GFN1-xTB (tight binding) run on rhombohedral indium aluminum nitride (In3AlN4) (space group R3m, No. 160) (remark: without LO-TO splitting) finished: highest zone-center phonon frequency = 507 cm⁻¹
PBEsol run on orthorhombic GaCuSTe (space group I2_12_12_1, No. 24) (remark: doubtful: the gap is so narrow that the bands may be inverted) finished: mean electron effective mass = 0.06 electron masses
PBEsol run on tetragonal strontium gold oxide (SrAuO2) (space group P4/mmm, No. 123) finished: volume = 14.9 Å³ per atom
HSE06 run on cubic intermetallic TiTaMnNi (space group F-43m, No. 216), -1% (001) biaxial strain finished: lowest optical phonon at the zone centre (negative if imaginary) = 154.8 cm⁻¹